First-principles data

the reaction CH3OH* → CH3* + OH* on Ir(211) precovered with 9.1 CO per nm², 1.09 nm² cell by harmonic transition-state theory on optB88-vdW//rev-vdW-DF2 (remark: the same calculation in rev-vdW-DF2 missed its lab check on clean surfaces' barriers; only an estimate, as no saddle converged) -> log10 of the forward rate constant in s⁻¹ (200 °C) -6.5, log10 of the forward rate constant in s⁻¹ (300 °C) -3.3, log10 of the forward rate constant in s⁻¹ (400 °C) -1.0, log10 of the backward rate constant in s⁻¹ (300 °C, per site at unit coverages) 0.7, log10 of the reaction probability per collision from the gas (300 °C, if the layer doesn't block it) -14.4
the reaction CHCNH2* → CHCNH* + H* on Al/Cu-terminated η2-CuAl(001) (axes b < c < a) by harmonic transition-state theory on rev-vdW-DF2 (remark: this method missed its lab check on barriers) -> log10 of the forward rate constant in s⁻¹ (200 °C) -0.2, log10 of the forward rate constant in s⁻¹ (300 °C) 2.1, log10 of the forward rate constant in s⁻¹ (400 °C) 3.7, log10 of the backward rate constant in s⁻¹ (300 °C, per site at unit coverages) 1.3, log10 of the reaction probability per collision from the gas (300 °C) 0.0
reaction Ti(NH3)Cp2* → Ti(NH2)Cp2* + H* on N/Ti-terminated TiN(100) by harmonic transition-state theory on RPBE//rev-vdW-DF2 (remark: the barrier may be far too high, as the path may not begin at the reactant's lowest pose) -> log10 of the forward rate constant in s⁻¹ (200 °C) 6.1, log10 of the forward rate constant in s⁻¹ (300 °C) 7.2, log10 of the forward rate constant in s⁻¹ (400 °C) 8.0, log10 of the backward rate constant in s⁻¹ (300 °C, per site at unit coverages) 0.8
the reaction AlHCl2* → AlCl2* + H* on Al/Ru-terminated RuAl(110) by harmonic transition-state theory on optB88-vdW//rev-vdW-DF2 (remark: the same calculation in rev-vdW-DF2 missed its lab check on barriers) -> log10 of the forward rate constant in s⁻¹ (200 °C) 12.3, log10 of the forward rate constant in s⁻¹ (300 °C) 12.5, log10 of the forward rate constant in s⁻¹ (400 °C) 12.7, log10 of the reaction probability per collision from the gas (300 °C) 0.0
step HCOOH* → HCOO* + H* on hfac-precovered Rh(211) (1.7 hfac/nm²), 1.78 nm² cell, hfac: hexafluoroacetylacetonate by harmonic transition-state theory on RPBE//rev-vdW-DF2 (remark: the layer has a lower arrangement that the search missed; the search may have missed a lower arrangement of the layer) -> log10 of the forward rate constant in s⁻¹ (200 °C) 7.4, log10 of the forward rate constant in s⁻¹ (300 °C) 8.4, log10 of the forward rate constant in s⁻¹ (400 °C) 9.2, log10 of the backward rate constant in s⁻¹ (300 °C, per site at unit coverages) 0.9
reaction AlCpI* → AlI* + (Cp)* on Al/Co-terminated CoAl(110) by harmonic transition-state theory on optB88-vdW//rev-vdW-DF2 (remark: the same calculation in rev-vdW-DF2 missed its lab check on barriers; an adsorbate's ring lies on the surface, and has nearly left its metal; the program warned about an electronic state) -> log10 of the forward rate constant in s⁻¹ (200 °C) 7.7, log10 of the forward rate constant in s⁻¹ (300 °C) 8.7, log10 of the forward rate constant in s⁻¹ (400 °C) 9.4
reaction HfCpCl3* → Hf(cyclo[CCHCHCHCH])Cl3* + H* on Si-terminated HfSi(210) (axes b < c < a) by harmonic transition-state theory on rev-vdW-DF2 (remark: this method missed its lab check on barriers; the barrier may be too low, as DFT didn't follow the whole path) -> log10 of the forward rate constant in s⁻¹ (200 °C) 4.8, log10 of the forward rate constant in s⁻¹ (300 °C) 6.3, log10 of the forward rate constant in s⁻¹ (400 °C) 7.3, log10 of the reaction probability per collision from the gas (300 °C) 0.0
the reaction AlBrCl* → AlCl* + Br* on Al-terminated D023-ZrAl3(110) by harmonic transition-state theory on optB88-vdW//rev-vdW-DF2 (remark: the same calculation in rev-vdW-DF2 missed its lab check on barriers) -> log10 of the forward rate constant in s⁻¹ (200 °C) 10.4, log10 of the forward rate constant in s⁻¹ (300 °C) 10.8, log10 of the forward rate constant in s⁻¹ (400 °C) 11.1, log10 of the backward rate constant in s⁻¹ (300 °C, per site at unit coverages) 11.2
reaction TiCpCl2* → TiCl2* + (Cp)* on Si-terminated TiSi(210) (axes b < c < a) by harmonic transition-state theory on RPBE//rev-vdW-DF2 (remark: DFT didn't follow the whole path) -> log10 of the forward rate constant in s⁻¹ (200 °C) 1.8, log10 of the forward rate constant in s⁻¹ (300 °C) 3.9, log10 of the forward rate constant in s⁻¹ (400 °C) 5.3, log10 of the backward rate constant in s⁻¹ (300 °C, per site at unit coverages) 7.8
adsorbed AlCl₂I → adsorbed AlClI + adsorbed Cl on θ-CuAl₂(101) with Al/Cu termination by harmonic transition-state theory on r2SCAN+rVV10//rev-vdW-DF2 (remark: the same calculation in rev-vdW-DF2 missed its lab check on barriers) -> log10 of the forward rate constant in s⁻¹ (200 °C) 11.9, log10 of the forward rate constant in s⁻¹ (300 °C) 12.1, log10 of the forward rate constant in s⁻¹ (400 °C) 12.2, log10 of the backward rate constant in s⁻¹ (300 °C, per site at unit coverages) 11.4, log10 of the reaction probability per collision from the gas (300 °C) 0.0
the reaction SiHCl3* → SiCl3* + H* on Ni/Si-terminated NiSi(111) precovered with 8.6 CO per nm², 1.16 nm² cell by harmonic transition-state theory on RPBE//rev-vdW-DF2 (remark: the surface itself rearranges; may be too fast, as any rise to the separated fragments isn't counted; the reactant is unbound in this method, so this means little) -> log10 of the forward rate constant in s⁻¹ (200 °C) -18.8, log10 of the forward rate constant in s⁻¹ (300 °C) -13.5, log10 of the forward rate constant in s⁻¹ (400 °C) -9.8
H–I bond cleavage (HI* → H* + I*) on the Cl-covered (4.8 atoms/nm²) Si termination of tetragonal WSi₂(112), slab cell with a surface area of 1.24 nm² by harmonic transition-state theory on RPBE//rev-vdW-DF2 (remark: the reactant is unbound in this method, so this means little) -> log10 of the forward rate constant in s⁻¹ (200 °C) 7.5, log10 of the forward rate constant in s⁻¹ (300 °C) 8.3, log10 of the forward rate constant in s⁻¹ (400 °C) 8.9
reaction Ti(CH3CH(CH3)O)4* → Ti(CH3CH(CH3)O)3* + CH3CH(CH3)O* on Si-terminated C54-TiSi2(111) precovered with 3.3 N(CH3)2 per nm², slab cell with a surface area of 1.82 nm² by harmonic transition-state theory on r2SCAN+rVV10//rev-vdW-DF2 (remark: the same calculation in rev-vdW-DF2 missed its lab check on clean surfaces' barriers; only an estimate, as no saddle converged; may be too fast, as any rise to the separated fragments isn't counted) -> log10 of the forward rate constant in s⁻¹ (200 °C) -10.7, log10 of the forward rate constant in s⁻¹ (300 °C) -7.0, log10 of the forward rate constant in s⁻¹ (400 °C) -4.4, log10 of the reaction probability per collision from the gas (300 °C, if the layer doesn't block it) -18.3
the reaction CH3CH2OH* → CH3CH2O* + H* on Mo(110) precovered with 1.8 CH2CHCHCH2 per nm², 1.12 nm² cell by harmonic transition-state theory on RPBE//rev-vdW-DF2 (remark: the layer has a lower arrangement that the search missed) -> log10 of the forward rate constant in s⁻¹ (200 °C) 11.3, log10 of the forward rate constant in s⁻¹ (300 °C) 11.7, log10 of the forward rate constant in s⁻¹ (400 °C) 12.0, log10 of the backward rate constant in s⁻¹ (300 °C, per site at unit coverages) -1.6
splitting of COOH* into CO* + OH* on the mixed silicon/titanium-terminated Ti₅Si₃(0001) surface by harmonic transition-state theory on optB88-vdW//rev-vdW-DF2 (remark: the same calculation in rev-vdW-DF2 missed its lab check on barriers; the program warned about an electronic state) -> log10 of the forward rate constant in s⁻¹ (200 °C) 12.1, log10 of the forward rate constant in s⁻¹ (300 °C) 12.2, log10 of the forward rate constant in s⁻¹ (400 °C) 12.3, log10 of the backward rate constant in s⁻¹ (300 °C, per site at unit coverages) -7.9
dissociation of adsorbed Al(N(CH₃)₂)(Cp) into adsorbed Al(N(CH₃)₂) and adsorbed Cp on the Al/Ir-terminated IrAl(110) surface by harmonic transition-state theory on RPBE//rev-vdW-DF2 (remark: an adsorbate's ring lies on the surface, and has nearly left its metal) -> log10 of the forward rate constant in s⁻¹ (200 °C) 10.7, log10 of the forward rate constant in s⁻¹ (300 °C) 11.2, log10 of the forward rate constant in s⁻¹ (400 °C) 11.6
cyclo[CCHCHCHCH]* -> CHCHCHCCH* on Co/Si-terminated CoSi₂(110) by harmonic transition-state theory on RPBE//rev-vdW-DF2 (remark: the saddle is mainly another motion than the bond's breaking) -> log10 of the forward rate constant in s⁻¹ (200 °C) 0.1, log10 of the forward rate constant in s⁻¹ (300 °C) 2.3, log10 of the forward rate constant in s⁻¹ (400 °C) 3.9, log10 of the backward rate constant in s⁻¹ (300 °C) 0.2
reaction Mo((CH3)3CN)2(N(CH3)2)2* → Mo((CH3)3CN)(N(CH3)2)2* + (CH3)3CN* on Si-terminated tetragonal MoSi2(112) precovered with 19.4 Mo per nm², slab cell with a surface area of 1.65 nm² by harmonic transition-state theory on optB88-vdW//rev-vdW-DF2 (remark: the same calculation in rev-vdW-DF2 missed its lab check on clean surfaces' barriers; an adsorbed state may be short-lived; only an estimate, as no saddle converged; may be too fast, as any rise to the separated fragments isn't counted) -> log10 of the forward rate constant in s⁻¹ (200 °C) 11.3, log10 of the forward rate constant in s⁻¹ (300 °C) 11.8, log10 of the forward rate constant in s⁻¹ (400 °C) 12.2
reaction SiH3Cl* → SiH3* + Cl* on Si-terminated IrSi(011) (axes b < a < c) precovered with 8.9 Cl per nm², slab cell with a surface area of 1.57 nm² by harmonic transition-state theory on optB88-vdW//rev-vdW-DF2 (remark: the same calculation in rev-vdW-DF2 missed its lab check on clean surfaces' barriers; the layer rearranges into a higher form than its reference, and a lower one may exist) -> log10 of the forward rate constant in s⁻¹ (200 °C) -5.6, log10 of the forward rate constant in s⁻¹ (300 °C) -2.6, log10 of the forward rate constant in s⁻¹ (400 °C) -0.5, log10 of the backward rate constant in s⁻¹ (300 °C, per site at unit coverages) -2.9, log10 of the reaction probability per collision from the gas (300 °C, if the layer doesn't block it) -15.4
SiH₂I₂* → SiH₂I* + I* over Si-terminated NbSi₂(101̄2) in the presence of 3.9 N(CH₃)₂ per nm², slab cell with a surface area of 1.53 nm² by harmonic transition-state theory on optB88-vdW//rev-vdW-DF2 (remark: the same calculation in rev-vdW-DF2 missed its lab check on clean surfaces' barriers; an adsorbed state may be short-lived; it may split as it lands; the layer rearranges into a higher form than its reference, and a lower one may exist; only an estimate, as no saddle converged) -> log10 of the forward rate constant in s⁻¹ (200 °C) 3.6, log10 of the forward rate constant in s⁻¹ (300 °C) 5.1, log10 of the forward rate constant in s⁻¹ (400 °C) 6.2
CHCHNH₂(a) → CHCHNH(a) + H(a) on the Al-terminated (101̄1) face of Ni₂Al₃ by harmonic transition-state theory on optB88-vdW//rev-vdW-DF2 (remark: the same calculation in rev-vdW-DF2 missed its lab check on barriers) -> log10 of the forward rate constant in s⁻¹ (200 °C) 5.6, log10 of the forward rate constant in s⁻¹ (300 °C) 7.1, log10 of the forward rate constant in s⁻¹ (400 °C) 8.1, log10 of the backward rate constant in s⁻¹ (300 °C, per site at unit coverages) -1.0
the reaction Ni(cyclo[CCHCHCHCH])(Cp)* → Ni(Cp)* + cyclo[CCHCHCHCH]* on Ni-terminated δ-Ni2Si(100) (axes b < a < c) by harmonic transition-state theory on optB88-vdW//rev-vdW-DF2 (remark: the same calculation in rev-vdW-DF2 missed its lab check on barriers; an adsorbate's ring lies on the surface, and has nearly left its metal) -> log10 of the forward rate constant in s⁻¹ (200 °C) 6.9, log10 of the forward rate constant in s⁻¹ (300 °C) 8.0, log10 of the forward rate constant in s⁻¹ (400 °C) 8.7
the reaction SiH2I2* → SiH2I* + I* on Si-terminated Mo3Si(110) precovered with 8.9 Si per nm², 1.35 nm² cell by harmonic transition-state theory on optB88-vdW//rev-vdW-DF2 (remark: the same calculation in rev-vdW-DF2 missed its lab check on clean surfaces' barriers; DFT didn't follow the whole path) -> log10 of the forward rate constant in s⁻¹ (200 °C) 8.2, log10 of the forward rate constant in s⁻¹ (300 °C) 8.8, log10 of the forward rate constant in s⁻¹ (400 °C) 9.2, log10 of the backward rate constant in s⁻¹ (300 °C, per site at unit coverages) 1.2, log10 of the reaction probability per collision from the gas (300 °C) -1.6
the reaction CH4* → CH3* + H* on Al-terminated Al3Ti(110) precovered with 8.6 CH3 per nm², 1.4 nm² cell by harmonic transition-state theory on r2SCAN+rVV10//rev-vdW-DF2 (remark: the same calculation in rev-vdW-DF2 missed its lab check on clean surfaces' barriers; the surface itself rearranges; the layer rearranges into a lower form than its reference; an adsorbed state may be short-lived; the layer has a lower arrangement that the search missed; counts from the reactant's rearranged layer; the top may be too high, as its layer is in a higher form than the reactant's; the layer is metastable) -> log10 of the forward rate constant in s⁻¹ (200 °C) -18.1, log10 of the forward rate constant in s⁻¹ (300 °C) -13.2, log10 of the forward rate constant in s⁻¹ (400 °C) -9.8